DFT-r2SCAN gives a Ga atom (bonded to 5 O; to 4 O without the defect; 3.62 Å from the defect) at an O vacancy holding one H (charge +1; as H on metal; the missing O was bonded to 3 Ga; nearest metals Ga at 1.7 Å, Ga at 1.8 Å, Ga at 2.6 Å, Ga at 3.3 Å and Ga at 3.4 Å) in Ga-Zn-O in the amorphous phase (Ga:Zn at. ratio 5:1) (remark: not checked against measurements; a learned potential made the glass; includes a lasting rearrangement of the glass; without the cell's charged background, about 0.2 eV higher per unit of positive charge; with the core hole its sign may differ) a Ga 1s binding energy shift without final-state effects, relative to the Ga average in the defect-free film of 0.27 eV and a Ga 1s BE shift (initial state only, same atom, defective minus pristine) of -0.08 eV. DFT-r2SCAN predicts that a Ga atom (bonded to 4 O; 3.84 Å from the defect) at an O vacancy (charge 0; the missing O was bonded to 2 In and 2 Ga; nearest metals Ga at 1.0 Å, Ga at 2.2 Å, In at 2.2 Å, In at 2.8 Å and Ga at 3.2 Å) in In-Ga-O in the amorphous phase (In:Ga at. ratio 1:5) (remark: not checked against measurements; a learned potential made the glass; with the core hole its sign may differ) has a Ga 1s binding energy shift without final-state effects, relative to the Ga average in the defect-free film of 0.48 eV and a Ga 1s BE shift (initial state only, same atom, defective minus pristine) of 0.13 eV. DFT-r2SCAN predicts that a Ga atom (bonded to 5 O; 3.91 Å from the defect) at an O vacancy holding one H (charge +1; as H on metal; the missing O was bonded to 2 Ga and 2 Zn; nearest metals Ga at 1.7 Å, Ga at 2.2 Å, Zn at 2.5 Å, Zn at 2.5 Å and Zn at 2.9 Å) in Ga-Zn-O in the amorphous phase (Ga:Zn at. ratio 2:1) (remark: not checked against measurements; a learned potential made the glass; without the cell's charged background, about 0.2 eV higher per unit of positive charge; with the core hole its sign may differ) has a Ga 1s binding energy shift without final-state effects, relative to the Ga average in the defect-free film of -0.13 eV and a Ga 1s BE shift (initial state only, same atom, defective minus pristine) of 0.10 eV. DFT-r2SCAN predicts that a Ga atom (bonded to 5 O; 3.41 Å from the defect) at an O vacancy holding one H (charge +1; as H on metal; the missing O was bonded to 1 In and 3 Ga; nearest metals Ga at 1.9 Å, Ga at 1.9 Å, Ga at 2.2 Å, In at 2.3 Å and Ga at 3.4 Å) in amorphous In-Ga oxide (In:Ga = 1:2) (remark: not checked against measurements; a learned potential made the glass; without the cell's charged background, about 0.2 eV higher per unit of positive charge; with the core hole its sign may differ) has a Ga 1s binding energy shift without final-state effects, relative to the Ga average in the defect-free film of -0.06 eV and a Ga 1s BE shift (initial state only, same atom, defective minus pristine) of 0.14 eV.